{"formula": "Sr₆Co₃ScO₁₂", "sg": "P1", "xc": "r²SCAN+U", "K/G": 1.94, "v_l [km/s]": 6.33, "sound velocity v_T (shear mode) [km/s]": 3.50, "mean acoustic wave velocity [km/s]": 3.89, "Debye temperature (Θ_D) [K]": 495, "κ_ph,min [W m-1 K-1]": 1.4}
{"formula": "PdNb₄S₈", "sg": "P6₃/mmc", "xc": "r²SCAN", "remark": "metallic, and in good metals electrons carry most of the heat", "K/G": 2.07, "v_l [km/s]": 5.12, "sound velocity v_T (shear mode) [km/s]": 2.78, "mean acoustic wave velocity [km/s]": 3.10, "Debye temperature (Θ_D) [K]": 349, "κ_ph,min [W m-1 K-1]": 0.85}
{"formula": "Ba₃Ge₂B₆O₁₆", "sg": "P1̄", "xc": "r²SCAN", "K/G": 1.84, "v_l [km/s]": 5.52, "sound velocity v_T (shear mode) [km/s]": 3.10, "mean acoustic wave velocity [km/s]": 3.44, "Debye temperature (Θ_D) [K]": 449, "κ_ph,min [W m-1 K-1]": 1.3}
{"formula": "HfTiZn4", "sg": "Pmmm", "xc": "r²SCAN", "remark": "metallic, and in good metals electrons carry most of the heat", "K/G": 1.54, "v_l [km/s]": 5.02, "sound velocity v_T (shear mode) [km/s]": 2.96, "mean acoustic wave velocity [km/s]": 3.28, "Debye temperature (Θ_D) [K]": 389, "κ_ph,min [W m-1 K-1]": 0.97}